* nitrogen dangling bond with two N–Si back bonds near the interface between SiO2 and Si3N4, 6.6 Å from interface 2 on the amorphous Si3N4 side: HISS (remark: one site in one model; the same calculation in HSE06 missed its lab check) defect level (+1/0) above EV of a-Si3N4 1.41 eV, defect level (0/-1) above EV of a-Si3N4 1.98 eV